First-principles data

## amorphous InGaZnO4 of low density (5.24 g/cm³), O atom (bonded to 2 Ga and 1 Zn; 3.43 Å from the defect) at interstitial H (charge -1; as a hydroxyl; nearest metals Ga at 2.4 Å, Zn at 2.5 Å, Ga at 2.6 Å, Zn at 2.6 Å and Zn at 3.0 Å)
LAK on r2SCAN geometries results
remark: such values missed their lab check; a learned potential made the glass; metals trap two of the electrons, and in HSE06 such forms are almost never as stable as charge +1; includes a lasting rearrangement of the glass
oxygen-17 quadrupolar coupling C_Q: -3.75 MHz